Calculated properties

low-density a-InGaZnO₄ (ρ = 5.53 g/cm³), O atom (bonded to 1 In, 1 Ga and 1 Zn; 2.75 Å from the defect) at an O vacancy holding two H (charge +2; as one H on metal and a hydroxyl; the missing O was bonded to 2 In and 1 Zn; nearest metals In at 2.1 Å, In at 2.1 Å, Zn at 2.6 Å, Zn at 3.6 Å and Zn at 3.6 Å) by LAK on r²SCAN geometries (remark: such values missed their lab check; a learned potential made the glass) -> ¹⁷O NMR quadrupolar coupling parameter C_Q 4.99 MHz